DFT results

crystal  space group  case  method  remark  highest phonon wavenumber at q = 0 (without LO–TO splitting) [cm^-1]
Ca1 S4 Sr3  Pm3̄m  -  DFT (PBEsol)  without LO-TO splitting  232
Ag2 Sr1 Te2  P3̄m1  -  PET-OMat-S (machine-learned potential)  without LO-TO splitting  124
ScSnIO6  P312  +2.4% biaxial strain in the (0001) plane  DFT (r2SCAN)  without LO-TO splitting  633
Ga3 S3 Se1 Te2 Tl3  P31m  -  r2SCAN+D3(BJ)  without LO-TO splitting  265
hcp Ru  P63/mmc  +1% uniaxial strain along [1-100]  DFT (r2SCAN)  without LO-TO splitting  259
Cd1 Te4 Zn3  P4̄m2  -  DFT (PBEsol)  without LO-TO splitting  192
Ag1 Al2 Li1 Te4  I4̄  -  PET-MAD-S 1.6 (machine-learned potential)  without LO-TO splitting  329
Hg1 Mo1 O4  C2/c  uniaxial [100] strain of +0.8%  DFT (PBEsol)  without LO-TO splitting  908
1T-ZrTe₂  -  uniaxial [11̄00] strain of +4.5%, laterally clamped  DFT (LDA)  without LO-TO splitting  212
Al1 Au3  Imm2  -  PET-OMat-S (machine-learned potential)  doubtful: it relaxed to a cell whose proportions differ from the given one's by over 8%; without LO-TO splitting  266
Co1 Ga1 Ni2  P4/mmm  uniaxial [001] strain of -1%  DFT (PBEsol)  without LO-TO splitting  286
Ga2AsSb  R-3m  -  DFT (r2SCAN)  without LO-TO splitting  166
Fe7Ga  I4/mmm  +1.5% biaxial strain in the (110) plane  MACE-MPA-0 (machine-learned potential)  without LO-TO splitting  251
Al1 As3 In3 P1  Pmm2  -  DFT (LDA)  without LO-TO splitting  382
Cd2 P3 Sb1 Si2  C2  -  DFT (PBEsol)  without LO-TO splitting  465
Cu1 Mg2 Ni1  Fm3̄m  -  PET-OMat-S (machine-learned potential)  without LO-TO splitting  296
Ni1 O4 Pt1  C2/m  -  rVV10  without LO-TO splitting  578
Ba2 Bi1 O6 Sc1  R3̄  -  hybrid DFT (HSE06)  doubtful; without LO-TO splitting  733
Ni1 Pd1 Sc2  P4/mmm  -  DFT (r2SCAN)  doubtful: differences from other cells or methods may come from unequal k-meshes, smearings or other settings; without LO-TO splitting  271
Ag1 Au1 Rb2 Te2  P6̄m2  -  DFT (r2SCAN)  without LO-TO splitting  140
Sr2Ni2Si5Ge  Amm2  at 6 GPa  DFT (r2SCAN)  without LO-TO splitting  380
Cu1 Hf1 In1 Ni1  F4̄3m  -  DFT (PBEsol)  without LO-TO splitting  183
stannite Cu₂ZnGeTe₄  -  -  WC  without LO-TO splitting  229
Mg2 S1 Te1  P3m1  +2.25% equibiaxial strain in (0001)  PET-OMAD-S (machine-learned potential)  without LO-TO splitting  333